Computed values

When Ni3Pd3S8 (R-3m, no. 166) is calculated with r²SCAN (remark: metallic, and in good metals electrons carry most of the heat), the K/μ is 3.73, the longitudinal sound velocity is 5.38 km/s, the v_t is 2.39 km/s, the average acoustic velocity is 2.70 km/s, the Debye temperature θ_D is 315 K and the minimum lattice thermal conductivity is 0.87 W/m-K.
We ran r²SCAN on Zn2GaO2N (Cmc21, no. 36) and found that its K/μ is 2.65, its longitudinal sound velocity is 6.42 km/s, its v_t is 3.22 km/s, its average acoustic velocity is 3.61 km/s, its Debye temperature θ_D is 473 K and its minimum lattice thermal conductivity is 1.4 W/m-K.
We ran r²SCAN on SrYNi2P2 (P63/mmc, no. 194) (remark: metallic, and in good metals electrons carry most of the heat) and found that its K/μ is 1.89, its longitudinal sound velocity is 5.75 km/s, its v_t is 3.21 km/s, its average acoustic velocity is 3.57 km/s, its Debye temperature θ_D is 403 K and its minimum lattice thermal conductivity is 0.97 W/m-K.
We ran r2SCAN+U on MnSnTeO6 (P321) and found that its K/μ is 2.31, its longitudinal sound velocity is 6.27 km/s, its v_t is 3.28 km/s, its average acoustic velocity is 3.67 km/s, its Debye temperature θ_D is 478 K and its minimum lattice thermal conductivity is 1.4 W/m-K.
When Sc2FeC2 (C2/m, no. 12) is calculated with r²SCAN (remark: metallic, and in good metals electrons carry most of the heat), the K/μ is 1.68, the longitudinal sound velocity is 7.21 km/s, the v_t is 4.16 km/s, the average acoustic velocity is 4.62 km/s, the Debye temperature θ_D is 579 K and the minimum lattice thermal conductivity is 1.5 W/m-K.
When fluorite-type niobium dihydride is calculated with r²SCAN (remark: metallic, and in good metals electrons carry most of the heat), the K/μ is 2.27, the longitudinal sound velocity is 6.66 km/s, the v_t is 3.50 km/s, the average acoustic velocity is 3.92 km/s, the Debye temperature θ_D is 587 K and the minimum lattice thermal conductivity is 1.9 W/m-K.
When Zr6AlAs2 (P-62m, no. 189) is calculated with r²SCAN (remark: metallic, and in good metals electrons carry most of the heat), the K/μ is 1.85, the longitudinal sound velocity is 5.70 km/s, the v_t is 3.20 km/s, the average acoustic velocity is 3.56 km/s, the Debye temperature θ_D is 388 K and the minimum lattice thermal conductivity is 0.90 W/m-K.
We ran r2SCAN+rVV10 on Ba2InSbP (P21/m, no. 11) (remark: metallic, and in good metals electrons carry most of the heat) and found that its K/μ is 2.50, its longitudinal sound velocity is 3.04 km/s, its v_t is 1.55 km/s, its average acoustic velocity is 1.74 km/s, its Debye temperature θ_D is 156 K and its minimum lattice thermal conductivity is 0.31 W/m-K.
When CsTbCdTe3 (Cmcm, no. 63) is calculated with r2SCAN+rVV10, the K/μ is 1.51, the longitudinal sound velocity is 2.65 km/s, the v_t is 1.57 km/s, the average acoustic velocity is 1.74 km/s, the Debye temperature θ_D is 155 K and the minimum lattice thermal conductivity is 0.29 W/m-K.
We ran r²SCAN on LuNi4As2 (P42/mnm) (remark: metallic, and in good metals electrons carry most of the heat) and found that its K/μ is 2.44, its longitudinal sound velocity is 5.11 km/s, its v_t is 2.63 km/s, its average acoustic velocity is 2.95 km/s, its Debye temperature θ_D is 368 K and its minimum lattice thermal conductivity is 1.0 W/m-K.
We ran r²SCAN on BaLaPd4Sn2 (P-6m2, no. 187) (remark: metallic, and in good metals electrons carry most of the heat) and found that its K/μ is 2.53, its longitudinal sound velocity is 3.54 km/s, its v_t is 1.80 km/s, its average acoustic velocity is 2.02 km/s, its Debye temperature θ_D is 208 K and its minimum lattice thermal conductivity is 0.48 W/m-K.
We ran r²SCAN on wurtz-kesterite Li2CoSnS4 and found that its K/μ is 2.21, its longitudinal sound velocity is 4.64 km/s, its v_t is 2.47 km/s, its average acoustic velocity is 2.76 km/s, its Debye temperature θ_D is 296 K and its minimum lattice thermal conductivity is 0.70 W/m-K.
We ran r²SCAN on BaIr4S8 (C2/m, no. 12) and found that its K/μ is 1.87, its longitudinal sound velocity is 5.02 km/s, its v_t is 2.80 km/s, its average acoustic velocity is 3.12 km/s, its Debye temperature θ_D is 351 K and its minimum lattice thermal conductivity is 0.85 W/m-K.
When TaPd8Au2 (C2/m, no. 12) is calculated with r²SCAN (remark: metallic, and in good metals electrons carry most of the heat), the K/μ is 2.85, the longitudinal sound velocity is 4.44 km/s, the v_t is 2.17 km/s, the average acoustic velocity is 2.44 km/s, the Debye temperature θ_D is 291 K and the minimum lattice thermal conductivity is 0.79 W/m-K.
We ran r²SCAN on CsNa2BO3 (Pmmn, no. 59) and found that its K/μ is 2.10, its longitudinal sound velocity is 4.74 km/s, its v_t is 2.56 km/s, its average acoustic velocity is 2.85 km/s, its Debye temperature θ_D is 350 K and its minimum lattice thermal conductivity is 0.93 W/m-K.
When Na3OsH7 (P42/mnm, no. 136) is calculated with r²SCAN, the K/μ is 1.64, the longitudinal sound velocity is 3.92 km/s, the v_t is 2.27 km/s, the average acoustic velocity is 2.52 km/s, the Debye temperature θ_D is 340 K and the minimum lattice thermal conductivity is 0.97 W/m-K.
When C4H6Cl4N2Te (P-1, no. 2) is calculated with r2SCAN+rVV10, the K/μ is 1.92, the longitudinal sound velocity is 2.85 km/s, the v_t is 1.58 km/s, the average acoustic velocity is 1.76 km/s, the Debye temperature θ_D is 210 K and the minimum lattice thermal conductivity is 0.54 W/m-K.
We ran r²SCAN on calcium pyroniobate (P21, no. 4) and found that its K/μ is 1.83, its longitudinal sound velocity is 6.92 km/s, its v_t is 3.89 km/s, its average acoustic velocity is 4.33 km/s, its Debye temperature θ_D is 552 K and its minimum lattice thermal conductivity is 1.5 W/m-K.
We ran r²SCAN on Sr14Al8Ge3 (R-3, no. 148) and found that its K/μ is 1.59, its longitudinal sound velocity is 4.14 km/s, its v_t is 2.42 km/s, its average acoustic velocity is 2.68 km/s, its Debye temperature θ_D is 248 K and its minimum lattice thermal conductivity is 0.48 W/m-K.
When LaMoB3 (P21/m, no. 11) is calculated with r²SCAN (remark: metallic, and in good metals electrons carry most of the heat), the K/μ is 1.35, the longitudinal sound velocity is 6.91 km/s, the v_t is 4.21 km/s, the average acoustic velocity is 4.65 km/s, the Debye temperature θ_D is 602 K and the minimum lattice thermal conductivity is 1.6 W/m-K.
When Y5Ni2Ga (I4/mcm, no. 140) is calculated with r²SCAN (remark: metallic, and in good metals electrons carry most of the heat), the K/μ is 3.48, the longitudinal sound velocity is 3.94 km/s, the v_t is 1.80 km/s, the average acoustic velocity is 2.03 km/s, the Debye temperature θ_D is 210 K and the minimum lattice thermal conductivity is 0.51 W/m-K.
We ran r²SCAN on ScMg3Ni4 (P4/mmm, no. 123) (remark: metallic, and in good metals electrons carry most of the heat) and found that its K/μ is 2.14, its longitudinal sound velocity is 5.56 km/s, its v_t is 2.98 km/s, its average acoustic velocity is 3.33 km/s, its Debye temperature θ_D is 409 K and its minimum lattice thermal conductivity is 1.1 W/m-K.
We ran r²SCAN on ScRhIrSn (I-4m2, no. 119) (remark: metallic, and in good metals electrons carry most of the heat) and found that its K/μ is 2.04, its longitudinal sound velocity is 5.17 km/s, its v_t is 2.81 km/s, its average acoustic velocity is 3.14 km/s, its Debye temperature θ_D is 367 K and its minimum lattice thermal conductivity is 0.93 W/m-K.
When PdAgGa4 (Fddd, no. 70) is calculated with r²SCAN (remark: metallic, and in good metals electrons carry most of the heat), the K/μ is 3.50, the longitudinal sound velocity is 3.54 km/s, the v_t is 1.61 km/s, the average acoustic velocity is 1.82 km/s, the Debye temperature θ_D is 207 K and the minimum lattice thermal conductivity is 0.55 W/m-K.
When Y7Au2Se2 (Imm2, no. 44) is calculated with r²SCAN (remark: metallic, and in good metals electrons carry most of the heat), the K/μ is 1.98, the longitudinal sound velocity is 4.08 km/s, the v_t is 2.24 km/s, the average acoustic velocity is 2.50 km/s, the Debye temperature θ_D is 250 K and the minimum lattice thermal conductivity is 0.54 W/m-K.
When PrBi2O4Br (P4/mmm, no. 123) is calculated with r²SCAN, the K/μ is 1.92, the longitudinal sound velocity is 3.84 km/s, the v_t is 2.13 km/s, the average acoustic velocity is 2.37 km/s, the Debye temperature θ_D is 268 K and the minimum lattice thermal conductivity is 0.65 W/m-K.
We ran r²SCAN on YSc2AgO (P4/mmm, no. 123) (remark: metallic, and in good metals electrons carry most of the heat) and found that its K/μ is 1.84, its longitudinal sound velocity is 5.61 km/s, its v_t is 3.15 km/s, its average acoustic velocity is 3.50 km/s, its Debye temperature θ_D is 395 K and its minimum lattice thermal conductivity is 0.95 W/m-K.
We ran r²SCAN on ScCu4P2 (P42/mnm, no. 136) (remark: metallic, and in good metals electrons carry most of the heat) and found that its K/μ is 2.27, its longitudinal sound velocity is 5.88 km/s, its v_t is 3.10 km/s, its average acoustic velocity is 3.46 km/s, its Debye temperature θ_D is 436 K and its minimum lattice thermal conductivity is 1.2 W/m-K.
We ran r²SCAN on Hf(AsO4)F (C2/m, no. 12) and found that its K/μ is 2.21, its longitudinal sound velocity is 5.76 km/s, its v_t is 3.06 km/s, its average acoustic velocity is 3.42 km/s, its Debye temperature θ_D is 435 K and its minimum lattice thermal conductivity is 1.2 W/m-K.
When CrMn2GeN (I4/mcm, no. 140) is calculated with r²SCAN (remark: metallic, and in good metals electrons carry most of the heat), the K/μ is 1.73, the longitudinal sound velocity is 5.22 km/s, the v_t is 2.98 km/s, the average acoustic velocity is 3.31 km/s, the Debye temperature θ_D is 422 K and the minimum lattice thermal conductivity is 1.1 W/m-K.
We ran r²SCAN on ordered Hf0.75Ti0.25Fe2 (R3m, no. 160) (remark: metallic, and in good metals electrons carry most of the heat) and found that its K/μ is 1.59, its longitudinal sound velocity is 5.26 km/s, its v_t is 3.08 km/s, its average acoustic velocity is 3.41 km/s, its Debye temperature θ_D is 419 K and its minimum lattice thermal conductivity is 1.1 W/m-K.
When C4H6CdClN2O4P (P-1, no. 2) is calculated with r2SCAN+rVV10, the K/μ is 2.44, the longitudinal sound velocity is 4.02 km/s, the v_t is 2.07 km/s, the average acoustic velocity is 2.32 km/s, the Debye temperature θ_D is 313 K and the minimum lattice thermal conductivity is 0.93 W/m-K.